Within PBEsol, neutral antisite Pd on the Bi sublattice (site 2 of 2) in CrPd12Bi3 (P4/mmm) (32-atom supercell) is found to have a density of states within about 0.4 eV of the Fermi level of 0.806 states/eV per atom, a spin polarisation near the Fermi level of 28.29 %, a net spin moment of the cell of 6.186 μB and a largest spin moment on one atom of 3.065 μB. Within vdW-DF2, a neutral Mo vacancy in MoCr2 (Fd-3m) (24-atom cell) is found to have a density of states within about 0.4 eV of the Fermi level of 1.136 states/eV per atom. Within r2SCAN, a substitutional Cu impurity at the Au site in Pd2AuZn (P4/mmm) (1 out of 8) is found to have a density of states within about 0.4 eV of the Fermi level of 0.247 states/eV per atom. A neutral Eu self-interstitial in PbFCl-type EuOCl (24-atom supercell) was studied in PBEsol, where its density of states within about 0.4 eV of the Fermi level equals 1.956 states/eV per atom, its spin polarisation near the Fermi level equals 100 %, its net spin moment of the cell equals 57 μB and its largest spin moment on one atom equals 6.434 μB. Mg2B (P-3m1) was studied in v2-sregTM, where its density of states within about 0.4 eV of the Fermi level equals 0.302 states/eV per atom. A neutral missing In atom (14-fold site) in Rh5AuIn4 (P4/mmm) (40-atom supercell) was studied in PBEsol, where its density of states within about 0.4 eV of the Fermi level equals 0.636 states/eV per atom. A neutral missing Pd atom (site 1 of 2) in Nb12Pd3In (Pmmm) (32-atom supercell) was studied in r2SCAN, where its density of states within about 0.4 eV of the Fermi level equals 1.039 states/eV per atom. A neutral missing Al atom (site 1 of 4) in TiAg2Al9 (P4/mmm) (48-atom supercell) was studied in r2SCAN, where its density of states within about 0.4 eV of the Fermi level equals 0.376 states/eV per atom.